Computed values

Q: What does rev-vdW-DF2 give for RhH(PF3)3 adsorbed on Si-terminated MnP-type RhSi(011) (axes b < a < c)?
A: The d_min(Rh–Si), adsorbate Rh to surface Si is 2.54 angstrom, the nearest-neighbour distance from adsorbate Rh to surface Rh is 2.89 angstrom, the d_min(H–Rh), adsorbate H to surface Rh is 1.72 angstrom, the max. Rh-P bond length (adsorbate) is 2.25 angstrom, the max. F-P bond length (adsorbate) is 1.59 angstrom and the r(Rh–H) within the adsorbate is 1.87 angstrom.